{"formula": "Co substituting for Si at the asymmetric 61.9° grain boundary (1 -5 5)/(-7 -1 1) (Σ17) in fluorite CoSi2", "case": "lowest arrangement found, 3.96 antisite atoms per nm²", "xc": "DFT-PBEsol", "remark": "not checked against measurements; may depend on the cell's size", "mean energy change per antisite atom on segregation from a substitutional site in bulk CoSi2 (negative if bound) [eV]": -1.74}